According to r2SCAN meta-GGA, the (111) surface of Co7Si16Sb [Fm-3m] (no spin) has a surface energy of 1.1 J/m2. According to HSE06 hybrid DFT, SnCdAg₂SeS₃ [Cm] has a theoretical least direct gap of 1.13 eV and a theoretical band gap with spin-orbit coupling of 1.12 eV. At the r2SCAN meta-GGA level, γ′-AlNi₃ [Pm-3m] shows a volume of 11 Å³/atom. According to r2SCAN+rVV10, CoFe₈ [I4/mmm] has a net magnetic moment of 2.5 μB/atom.